Simulation summary

PET-OMat-S (machine-learned potential) run on Cu₃Pt₄Sn (I4/mmm, no. 139), neutral copper-site vacancy (next to 4 Cu and 8 Pt), 32 atoms per supercell, pure elements as reference finished: defect formation enthalpy ΔHf = 1.3 eV
GAM run on Cd₄Se₇TeZn₄ (P3m1, no. 156), neutral selenium-site vacancy (site 6 of 7), 48 atoms per supercell, pure elements as reference (remark: doubtful: it includes the strain energy of another functional's geometry) finished: defect formation enthalpy ΔHf = 2.7 eV
DFT-HSE06 run on As₄Ga₃In (P3m1, no. 156), neutral indium on the arsenic site (site 2 of 4), 32 atoms per supercell, pure elements as reference (remark: doubtful: it includes the strain energy of another functional's geometry) finished: defect formation enthalpy ΔHf = 2.5 eV
rev-vdW-DF2 run on In₃Sn₅ (Pmmm, no. 47), neutral tin-site vacancy (site 2 of 4), 32-atom supercell, In-rich conditions (remark: doubtful: it includes the strain energy of another functional's geometry) finished: defect formation enthalpy ΔHf = 0.4 eV
DFT-r2SCAN run on In₅NP₄ (Cm, no. 8), neutral phosphorus-site vacancy (site 3 of 4), 30 atoms per supercell, pure elements as reference finished: defect formation enthalpy ΔHf = 2.4 eV
DFT-PBEsol run on Cs₂F₆NaW (Fm3̄m, no. 225), neutral sodium self-interstitial, 30 atoms per supercell, pure elements as reference finished: defect formation enthalpy ΔHf = 1.8 eV
r2SCAN+rVV10 run on Al₂CuNi (Cm, no. 8), neutral aluminum-site vacancy (next to 9 Al and 3 Ni), 36 atoms per supercell, pure elements as reference finished: defect formation enthalpy ΔHf = 1.6 eV
r2SCAN+D3(BJ) run on MoReS₃Se (Cm, no. 8), neutral sulfur on the rhenium site (next to 6 S), 24 atoms per supercell, pure elements as reference finished: defect formation enthalpy ΔHf = 3.4 eV
DFT-PBEsol run on MgPtPdGe (F-43m), neutral Pt vacancy, 32-atom cell, from the pure elements (remark: doubtful) finished: defect formation enthalpy ΔHf = 0.8 eV
vdW-DF2 run on Cd₃STe₃Zn (R3m, no. 160), neutral tellurium self-interstitial, 32 atoms per supercell, pure elements as reference (remark: doubtful: it includes the strain energy of another functional's geometry) finished: defect formation enthalpy ΔHf = 2.6 eV
DFT-PBEsol run on C₂GaV₃ (P6₃/mmc, no. 194), neutral vanadium-site vacancy (6-fold site), 48 atoms per supercell, pure elements as reference finished: defect formation enthalpy ΔHf = 5.4 eV
DFT-HSE06 run on CGeSi₂ (Pmc2₁, no. 26), neutral germanium-site vacancy (site 2 of 2), 32 atoms per supercell, pure elements as reference (remark: doubtful: it includes the strain energy of another functional's geometry) finished: defect formation enthalpy ΔHf = 0.8 eV
rMS-RPBEl run on Cl₆CsSb (R3̄, no. 148), neutral chlorine-site vacancy, 32 atoms per supercell, pure elements as reference (remark: doubtful: it includes the strain energy of another functional's geometry) finished: defect formation enthalpy ΔHf = 1.0 eV
DFT-PBEsol run on BLa₂Pd₄Rh₂ (P4/mmm, no. 123), neutral rhodium-site vacancy, 36 atoms per supercell, pure elements as reference (remark: doubtful) finished: defect formation enthalpy ΔHf = 1.5 eV
r2SCAN+SOC run on Bi₃Mg₄ (I4̄3d, no. 220), neutral magnesium-site vacancy, 28-atom supercell, Bi-rich conditions finished: defect formation enthalpy ΔHf = 0.5 eV
r2SCAN+rVV10 run on MnSnTe₄Tl₂ (I4̄2m, no. 121), neutral tin-site vacancy, 32 atoms per supercell, pure elements as reference (remark: not the ground state) finished: defect formation enthalpy ΔHf = 3.0 eV